LuYAl₂O₆ (#121) by DFT-PBE -> conduction-band effective mass 0.71 m_0
In₂Ga₃Al₃N₈ (#6), -0.5% equibiaxial strain in (100) by DFT-PBEsol -> conduction-band effective mass 0.18 m_0
Ba2CaAs2 (Cmc21), +3.6% biaxial strain in the (001) plane, other dimensions held by DFT-PBEsol -> conduction-band effective mass 0.42 m_0
BiSbS₃ (#9) by DFT-PBEsol -> conduction-band effective mass 0.40 m_0
Ga₅AlAs₆ (#156), -0.8% [1-100] uniaxial strain by PBE+D3(BJ) (remark: doubtful: the gap is so narrow that the bands may be inverted) -> conduction-band effective mass 0.02 m_0
MgInS₂I (#10) by PBE+rVV10L -> conduction-band effective mass 0.18 m_0
AlB₇P₈ (#44) by r2SCAN+rVV10 -> conduction-band effective mass 0.35 m_0
GeSi₂O₆ (#5), +1.5% equibiaxial strain in (100) by DFT (LDA) -> conduction-band effective mass 0.56 m_0
KMoS2 (P-1), +1% uniaxial strain along [100] by DFT-PBE -> conduction-band effective mass 0.63 m_0
RbZn₂BO₃Cl₂ (#155) by DFT-PBE -> conduction-band effective mass 0.49 m_0
RbLiSO (#156) by DFT-r2SCAN -> conduction-band effective mass 0.96 m_0
SrScZnTaO₆ (#216) by DFT-PBE -> conduction-band effective mass 1.27 m_0
ordered GaTe₀.₅Se₀.₅, two-dimensional structure by GLLB-SC -> conduction-band effective mass 0.18 m_0
MoW₃S₆Se₂ (#8), -0.8% [001] uniaxial strain by DFT-r2SCAN (remark: doubtful) -> conduction-band effective mass 0.51 m_0
InGaO₃ (#12), at the lattice parameters of InAlO₃ by DFT-PBEsol -> conduction-band effective mass 0.20 m_0
Ga₃Al₃P₅As (#25), +1% [100] uniaxial strain by PBE+D3(BJ) (remark: doubtful) -> conduction-band effective mass 0.18 m_0
ordered Mg₀.₂₅Cd₀.₇₅O (#215) by DFT-PBE -> conduction-band effective mass 0.11 m_0
sinoite (disilicon dinitride oxide), +1% equibiaxial strain in (100) by WC -> conduction-band effective mass 0.51 m_0
LaYH₆O₆ (#174), at the lattice parameters of YInH₆O₆ by DFT-PBE -> conduction-band effective mass 0.68 m_0
ordered Ge₀.₂₅Si₀.₇₅O₂ (#12) by DFT (LDA) -> conduction-band effective mass 0.48 m_0
MgCdZn₂O₄ (#46) by PBEsol+U -> conduction-band effective mass 0.20 m_0
ordered Mo₀.₅W₀.₅S₂, two-dimensional structure, +1.5% in-plane uniaxial strain perpendicular to the shortest lattice vector by DFT-PBE -> conduction-band effective mass 0.38 m_0
BAl₇N₈ (#156) by DFT-PBEsol -> conduction-band effective mass 0.37 m_0
ordered CdS₀.₈₇₅Se₀.₁₂₅ (#156) by DFT-PBEsol -> conduction-band effective mass 0.10 m_0
Sc₂YAlO₆ (#146) by DFT (LDA) -> conduction-band effective mass 2.90 m_0
germanium(IV) fluoride (GeF₄) (#139), at p = 2 GPa by optB88-vdW -> conduction-band effective mass 0.63 m_0
Rb₄HCl₃ (#74) by DFT-PBEsol -> conduction-band effective mass 0.78 m_0
sodium tantalum oxide (NaTaO₃) (#148) by GLLB-SC (remark: doubtful) -> conduction-band effective mass 2.72 m_0
ordered Sn₀.₁Si₀.₉ (#119) by GFN1-xTB (tight binding) (remark: doubtful) -> conduction-band effective mass 0.45 m_0
CuGaW₂O₈ (#15), -2% equibiaxial strain in (100) by DFT-r2SCAN -> conduction-band effective mass 1.74 m_0
ordered Ge₀.₅Si₀.₅O₂ (#5), +0.75% equibiaxial strain in (001) by PBE+D3(BJ) -> conduction-band effective mass 0.81 m_0
ScGaO3 (Cm), -2.4% biaxial strain in the (010) plane by r2SCAN+D3(BJ) -> conduction-band effective mass 0.46 m_0